At the HSE06 on r²SCAN+rVV10 geometries level, erbium-doped HfO$_{2}$ in the polar Pca2_1 phase, Er on 6.25% of cation sites with compensating V_O on 1.56% of O sites ((111) epitaxial film, biaxial strain of -2%, alloy modelled by one Hf$_{30}$Er$_{2}$O$_{63}$ SQS, spatially uniform switching where the spacer layers turn polar and the polar layers turn into spacers) (remark: not checked against measurements) shows a barrier height for polarization switching of 51.0 meV per formula unit. At the r²SCAN on r²SCAN+rVV10 geometries level, an F atom (in a molecule with no bond to the surface; bonded to Cl; accepting an H bond from O; one of 2 alike) of intact adsorbed ClF3 on amorphous InGaZnO4 with 6.9 OH per nm² (coverage 0.86 per nm²) (remark: one small patch, and a learned potential made the glass; the surface is metastable, as it has a lower form; at best metastable, as a reacted form is lower) shows a F Bader charge (ground state) of -0.47 e and an initial-state ΔBE(F 1s) range across like atoms (max − min) of 0.33 eV. At the HSE06 level, Ca on Ga's site next to interstitial H in β-Ga2O3 [C2/m] (charge +1, spin 1/2, on the Ga site with 6 O at a mean 2.00 Å, about C1 symmetry, nucleus: Ca with 6 O at 2.14 to 2.31 Å, part of the defect, 2.31 Å from the atom with the most spin) (remark: the isotropic part lacks core polarization) shows a ⁴³Ca principal hyperfine constant A$_{1}$ (smallest in magnitude) of 1.20 MHz, a middle principal ⁴³Ca hyperfine interaction constant by absolute value of 2.65 MHz and a largest principal ⁴³Ca hyperfine interaction constant by absolute value of 2.75 MHz. According to r²SCAN-D4/SMD//B3LYP-D4, acetic acid-induced In–P scission in In(OH)$_{2}$(H$_{2}$O)-PH$_{2}$ (a cluster mimicking InP) in aqueous medium (microsolvated by 3 extra waters, 1 mol/L etchant, metal binds the entering ligand first) (remark: this method missed its lab check; the metal has fewer neighbors than in many solids, so may react far more easily than its film; the metal may hold too few waters; ωB97M-V's barriers on metals are below measured ones) has a log10 of the Eyring rate constant per bond (s⁻¹) at 25 °C and 1 M etchant of -1.3.